| compound | case | method | remark | result |
|---|---|---|---|---|
| amorphous gallium zinc oxide with an atomic Ga:Zn ratio of 1:5 | O atom (bonded to 1 Ga and 3 Zn at 1.86 to 2.10 Å), pristine structure from quench run 6 | LAK on r²SCAN geometries | such values missed their lab check; a learned potential made the glass; the sign means little, as η is near 1 | quadrupole coupling C_Q of ¹⁷O -2.74 MHz |
| amorphous indium gallium oxide with an atomic In:Ga ratio of 1:2 | O atom (bonded to 1 In and 3 Ga; 2.38 Å from the defect) at an O vacancy holding two H (charge 0; as two H on metals; the missing O was bonded to 1 In and 2 Ga; nearest metals Ga at 2.0 Å, Ga at 2.2 Å, In at 2.3 Å, Ga at 2.8 Å and Ga at 3.5 Å) | HSE06 on r²SCAN geometries | such values missed their lab check; a learned potential made the glass | quadrupole coupling C_Q of ¹⁷O 1.93 MHz |
| a-InGaZnO (In:Ga:Zn = 1:4:1) | O atom (bonded to 1 In, 1 Ga and 1 Zn at 1.80 to 2.09 Å), pristine structure from quench run 5 | LAK on r²SCAN geometries | such values missed their lab check; a learned potential made the glass | quadrupole coupling C_Q of ¹⁷O 4.86 MHz |
| a-InGaZnO (In:Ga:Zn = 1:3:6) | O atom (bonded to 1 In and 2 Ga; 3.55 Å from the defect) at an O vacancy holding one H (charge +1; as H on metal; the missing O was bonded to 1 Ga and 3 Zn; nearest metals Zn at 1.8 Å, Zn at 1.8 Å, Zn at 2.7 Å, Zn at 2.9 Å and Ga at 2.9 Å) | r2SCAN | such values missed their lab check; a learned potential made the glass; includes a lasting rearrangement of the glass | quadrupole coupling C_Q of ¹⁷O 5.39 MHz; field-gradient asymmetry η 0.34 |
| amorphous In-Ga-Zn oxide (In:Ga:Zn = 1:3:2) | O atom (bonded to 1 In, 1 Ga and 2 Zn; 3.01 Å from the defect) at an O vacancy (charge 0; the missing O was bonded to 2 In and 1 Ga; nearest metals In at 1.3 Å, In at 1.8 Å, Ga at 2.9 Å, Zn at 3.3 Å and Zn at 3.5 Å) | LAK on r²SCAN geometries | such values missed their lab check; a learned potential made the glass | quadrupole coupling C_Q of ¹⁷O -3.45 MHz |
| amorphous indium gallium oxide with an atomic In:Ga ratio of 1:1 | O atom (bonded to 1 In and 2 Ga at 1.88 to 2.09 Å), pristine structure from quench run 5 | r²SCAN with semicore states | such values missed their lab check; a learned potential made the glass | quadrupole coupling C_Q of ¹⁷O 4.60 MHz |
| amorphous gallium zinc oxide with an atomic Ga:Zn ratio of 1:1 | O atom (bonded to 1 Ga and 2 Zn; 3.05 Å from the defect) at an O vacancy (charge 0; the missing O was bonded to 1 Ga and 3 Zn; nearest metals Zn at 1.6 Å, Ga at 1.6 Å, Zn at 1.8 Å, Ga at 3.0 Å and Zn at 3.0 Å) | HSE06 on r²SCAN geometries | such values missed their lab check; a learned potential made the glass | quadrupole coupling C_Q of ¹⁷O 3.47 MHz |
| amorphous In-Zn oxide (In:Zn = 2:1) | O atom (bonded to 4 In; 3.95 Å from the defect) at an O vacancy (charge 0; the missing O was bonded to 2 In and 1 Zn; nearest metals In at 1.5 Å, In at 1.9 Å, Zn at 2.1 Å, Zn at 3.6 Å and In at 3.6 Å) | LAK on r²SCAN geometries | such values missed their lab check; a learned potential made the glass; includes a lasting rearrangement of the glass | quadrupole coupling C_Q of ¹⁷O 2.48 MHz |
| amorphous In-Ga oxide (In:Ga = 1:5) | O atom (bonded to 3 Ga at 1.83 to 2.02 Å), defect-free, quenched sample 4 | LAK on r²SCAN geometries | such values missed their lab check; a learned potential made the glass | quadrupole coupling C_Q of ¹⁷O 5.39 MHz |
| a-InGaZnO4 | O atom (bonded to 1 In, 1 Ga and 2 Zn; 2.76 Å from the defect) at an O vacancy with one H 2.3 Å away (charge -1; as H on metal; the missing O was bonded to 3 In and 1 Ga; the metals nearest to the vacant site are In at 1.9 Å, In at 1.9 Å, Ga at 2.1 Å, In at 2.6 Å and Ga at 3.6 Å) | HSE06 on r²SCAN geometries | such values missed their lab check; a learned potential made the glass; it may ionize in a larger cell; metals trap two of the electrons, and in HSE06 such forms are almost never as stable as charge +1 | quadrupole coupling C_Q of ¹⁷O 1.50 MHz |
| a-InGaZnO (In:Ga:Zn = 1:2:1) | O atom (bonded to 1 In, 1 Ga and 1 Zn; 2.70 Å from the defect) at an O vacancy (charge +2; the missing O was bonded to 1 In, 2 Ga and 1 Zn; nearest metals In at 2.2 Å, Ga at 2.3 Å, Ga at 2.3 Å, Zn at 2.4 Å and Ga at 3.2 Å) | r2SCAN | such values missed their lab check; a learned potential made the glass; includes a lasting rearrangement of the glass | quadrupole coupling C_Q of ¹⁷O 5.85 MHz; field-gradient asymmetry η 0.43 |
| amorphous indium gallium oxide with an atomic In:Ga ratio of 2:1 | O atom (bonded to 4 In; 2.62 Å from the defect) at an O vacancy holding one H (charge +1; as H on metal; the missing O was bonded to 4 In; nearest metals In at 2.0 Å, In at 2.3 Å, In at 2.4 Å, In at 2.5 Å and In at 3.3 Å) | LAK on r²SCAN geometries | such values missed their lab check; a learned potential made the glass; includes a lasting rearrangement of the glass | quadrupole coupling C_Q of ¹⁷O 1.84 MHz |
| amorphous indium zinc oxide with an atomic In:Zn ratio of 1:1 | O atom (bonded to 2 In and 2 Zn; 3.05 Å from the defect) at an O vacancy holding one H (charge +1; as H on metal; the missing O was bonded to 1 In and 2 Zn; nearest metals Zn at 1.8 Å, In at 2.1 Å, Zn at 2.4 Å, Zn at 3.4 Å and Zn at 3.5 Å) | HSE06 on r²SCAN geometries | such values missed their lab check; a learned potential made the glass; the structure isn't a minimum in HSE06 | quadrupole coupling C_Q of ¹⁷O 1.67 MHz |
| a-InGaZnO (In:Ga:Zn = 2:3:1) | O atom (bonded to 2 Ga and 1 Zn; to 2 Ga and 2 Zn without the defect; 3.72 Å from the defect) at interstitial H (charge -1; as a hydroxyl; nearest metals Zn at 2.3 Å, Ga at 2.5 Å, In at 2.7 Å, In at 3.0 Å and Ga at 3.1 Å) | r2SCAN | such values missed their lab check; a learned potential made the glass; it may ionize in a larger cell; metals trap two of the electrons, and in HSE06 such forms are almost never as stable as charge +1; includes a lasting rearrangement of the glass | quadrupole coupling C_Q of ¹⁷O 5.70 MHz; field-gradient asymmetry η 0.51 |
| amorphous In-Ga-Zn oxide (In:Ga:Zn = 1:1:4) | O atom (bonded to 3 Zn; to 4 Zn without the defect; 3.34 Å from the defect) at an O vacancy with one H 3.4 Å away (charge -1; as H on metal; the missing O was bonded to 1 Ga and 2 Zn; the metals nearest to the vacant site are Zn at 1.6 Å, Zn at 1.7 Å, Zn at 2.1 Å, Zn at 2.2 Å and Zn at 3.3 Å) | r2SCAN | such values missed their lab check; a learned potential made the glass; it may ionize in a larger cell; metals trap two of the electrons, and in HSE06 such forms are almost never as stable as charge +1; includes a lasting rearrangement of the glass | quadrupole coupling C_Q of ¹⁷O 4.34 MHz; field-gradient asymmetry η 0.54 |
| a-InGaZnO (In:Ga:Zn = 2:1:3) | O atom (bonded to 1 In and 2 Zn; 2.77 Å from the defect) at an O vacancy (charge 0; the missing O was bonded to 3 In and 1 Zn; nearest metals In at 1.7 Å, Zn at 1.9 Å, In at 2.5 Å, In at 2.6 Å and In at 3.2 Å) | LAK on r²SCAN geometries | such values missed their lab check; a learned potential made the glass; includes a lasting rearrangement of the glass | quadrupole coupling C_Q of ¹⁷O 4.34 MHz |
| amorphous In-Zn oxide (In:Zn = 1:3) | O atom (bonded to 3 In and 1 Zn at 1.94 to 2.15 Å), defect-free, quenched sample 5 | LAK on r²SCAN geometries | such values missed their lab check; a learned potential made the glass; the sign means little, as η is near 1 | quadrupole coupling C_Q of ¹⁷O -1.95 MHz |
| amorphous Ga-Zn oxide (Ga:Zn = 2:1) | O atom (bonded to 3 Ga; 3.45 Å from the defect) at an O vacancy (charge +2; the missing O was bonded to 2 Ga and 1 Zn; nearest metals Ga at 1.8 Å, Zn at 2.3 Å, Ga at 2.4 Å, Ga at 3.1 Å and Ga at 3.1 Å) | LAK on r²SCAN geometries | such values missed their lab check; a learned potential made the glass | quadrupole coupling C_Q of ¹⁷O 5.14 MHz |
| amorphous indium zinc oxide with an atomic In:Zn ratio of 1:2 | O atom (neighbours Zn at 1.99 Å (which has 4 O), Zn at 2.09 Å (4 O), In at 2.10 Å (5 O), In at 2.25 Å (6 O); 1.68 Å from the defect) at an O vacancy (charge +2; the missing O was bonded to 2 In and 2 Zn; nearest metals Zn at 1.9 Å, In at 1.9 Å, Zn at 2.0 Å, In at 2.5 Å and Zn at 3.0 Å) | LAK on r²SCAN geometries | such values missed their lab check; a learned potential made the glass | quadrupole coupling C_Q of ¹⁷O -2.69 MHz; field-gradient asymmetry η 0.17 |
| a-InGaZnO (In:Ga:Zn = 2:2:1) | O atom (bonded to 2 In and 1 Ga; 3.06 Å from the defect) at interstitial H (charge +1; as a hydroxyl; nearest metals In at 2.7 Å, Zn at 2.9 Å, In at 3.0 Å, Zn at 3.0 Å and In at 3.0 Å) | r2SCAN | such values missed their lab check; a learned potential made the glass; includes a lasting rearrangement of the glass | quadrupole coupling C_Q of ¹⁷O 4.96 MHz; field-gradient asymmetry η 0.23 |
| amorphous In-Ga-Zn oxide (In:Ga:Zn = 5:1:6) | O atom (neighbours Zn at 2.03 Å (which has 4 O), In at 2.10 Å (5 O), In at 2.11 Å (6 O), In at 2.17 Å (6 O); 3.94 Å from the defect) at an O vacancy with one H 2.7 Å away (charge -1; as H on metal; the missing O was bonded to 1 In and 3 Zn; the metals nearest to the vacant site are Zn at 1.6 Å, Zn at 1.8 Å, In at 2.0 Å, Zn at 2.2 Å and Zn at 3.1 Å) | LAK on r²SCAN geometries | such values missed their lab check; a learned potential made the glass; it may ionize in a larger cell; metals trap two of the electrons, and in HSE06 such forms are almost never as stable as charge +1 | quadrupole coupling C_Q of ¹⁷O 3.56 MHz; field-gradient asymmetry η 0.52 |
| a-InGaZnO (In:Ga:Zn = 1:1:2) | O atom (bonded to 1 In and 2 Ga; 2.63 Å from the defect) at interstitial H (charge -1; as H on metal; nearest metals Zn at 1.6 Å, In at 1.9 Å, Ga at 2.5 Å, Ga at 3.0 Å and Ga at 3.4 Å) | HSE06 on r²SCAN geometries | such values missed their lab check; a learned potential made the glass; usually not the lowest form at this charge; includes a lasting rearrangement of the glass | quadrupole coupling C_Q of ¹⁷O 6.33 MHz |
| amorphous In-Ga-Zn oxide (In:Ga:Zn = 3:2:1) | O atom (bonded to 2 In and 2 Ga; 3.08 Å from the defect) at an O vacancy holding one H (charge +1; as H on metal; the missing O was bonded to 1 In, 1 Ga and 1 Zn; nearest metals Ga at 1.8 Å, Zn at 1.9 Å, In at 2.3 Å, Ga at 3.2 Å and Ga at 3.5 Å) | HSE06 on r²SCAN geometries | such values missed their lab check; a learned potential made the glass | quadrupole coupling C_Q of ¹⁷O 2.69 MHz |
| amorphous In-Ga-Zn oxide (In:Ga:Zn = 10:1:1) | O atom (bonded to 3 In; 3.72 Å from the defect) at interstitial H (charge +1; as a hydroxyl; nearest metals In at 2.8 Å, In at 2.9 Å, In at 2.9 Å, In at 3.0 Å and In at 3.0 Å) | r2SCAN | such values missed their lab check; a learned potential made the glass; includes a lasting rearrangement of the glass | quadrupole coupling C_Q of ¹⁷O 4.81 MHz; field-gradient asymmetry η 0.86 |
| amorphous In-Ga-Zn oxide (In:Ga:Zn = 2:1:1) | O atom (bonded to 1 In, 1 Ga and 1 Zn at 1.83 to 2.17 Å), defect-free, quenched sample 8 | r²SCAN with semicore states | such values missed their lab check; a learned potential made the glass | quadrupole coupling C_Q of ¹⁷O 2.25 MHz |
| amorphous In-Zn oxide (In:Zn = 5:1) | O atom (bonded to 3 In and 1 Zn; to 4 In without the defect; 2.79 Å from the defect) at an O vacancy holding one H (charge -1; as H on metal; the missing O was bonded to 4 In; nearest metals In at 1.9 Å, In at 2.0 Å, In at 2.3 Å, In at 2.9 Å and Zn at 3.7 Å) | LAK on r²SCAN geometries | such values missed their lab check; a learned potential made the glass; it may ionize in a larger cell; metals trap two of the electrons, and in HSE06 such forms are almost never as stable as charge +1 | quadrupole coupling C_Q of ¹⁷O 2.37 MHz |
| amorphous Ga-Zn oxide (Ga:Zn = 5:1) | O atom (bonded to 3 Ga; 3.03 Å from the defect) at an O vacancy (charge 0; the missing O was bonded to 3 Ga; nearest metals Ga at 1.4 Å, Ga at 1.6 Å, Ga at 2.6 Å, Ga at 3.3 Å and Ga at 3.3 Å) | HSE06 on r²SCAN geometries | such values missed their lab check; a learned potential made the glass; includes a lasting rearrangement of the glass | quadrupole coupling C_Q of ¹⁷O 2.97 MHz |
| a-InGaZnO (In:Ga:Zn = 4:1:1) | O atom (bonded to 1 In and 2 Ga; to 2 In and 2 Ga without the defect; 1.93 Å from the defect) at an O vacancy (charge +2; the missing O was bonded to 2 In and 1 Ga; nearest metals In at 2.0 Å, Ga at 2.1 Å, In at 2.7 Å, Zn at 3.1 Å and Ga at 3.1 Å) | r2SCAN | such values missed their lab check; a learned potential made the glass; the sign means little, as η is near 1 | quadrupole coupling C_Q of ¹⁷O -3.93 MHz; field-gradient asymmetry η 0.98 |
| amorphous Ga2O3 | O atom (bonded to 3 Ga at 1.86 to 2.00 Å), defect-free, quenched sample 7 | LAK on r²SCAN geometries | such values missed their lab check; a learned potential made the glass | quadrupole coupling C_Q of ¹⁷O 5.98 MHz |
| amorphous indium zinc oxide with an atomic In:Zn ratio of 1:5 | O atom (bonded to 4 Zn; 3.81 Å from the defect) at interstitial H (charge -1; as a hydroxyl; nearest metals Zn at 2.3 Å, Zn at 2.3 Å, Zn at 2.6 Å, In at 2.6 Å and In at 2.6 Å) | r2SCAN | such values missed their lab check; a learned potential made the glass; metals trap two of the electrons, and in HSE06 such forms are almost never as stable as charge +1; the sign means little, as η is near 1 | quadrupole coupling C_Q of ¹⁷O -2.18 MHz; field-gradient asymmetry η 0.92 |
| amorphous gallium zinc oxide with an atomic Ga:Zn ratio of 1:2 | O atom (bonded to 3 Zn; 2.95 Å from the defect) at an O vacancy holding one H (charge +1; as H on metal; the missing O was bonded to 1 Ga and 3 Zn; nearest metals Zn at 1.7 Å, Zn at 2.3 Å, Zn at 2.5 Å, Zn at 2.6 Å and Ga at 3.3 Å) | r2SCAN | such values missed their lab check; a learned potential made the glass; includes a lasting rearrangement of the glass | quadrupole coupling C_Q of ¹⁷O 5.38 MHz; field-gradient asymmetry η 0.27 |
| a-InGaZnO (In:Ga:Zn = 3:1:1) | O atom (bonded to 2 In and 1 Ga; 2.88 Å from the defect) at an O vacancy holding one H (charge +1; as H on metal; the missing O was bonded to 3 In; nearest metals In at 2.0 Å, In at 2.1 Å, In at 2.3 Å, Zn at 2.8 Å and Ga at 3.3 Å) | r2SCAN | such values missed their lab check; a learned potential made the glass; includes a lasting rearrangement of the glass | quadrupole coupling C_Q of ¹⁷O 3.93 MHz; field-gradient asymmetry η 0.29 |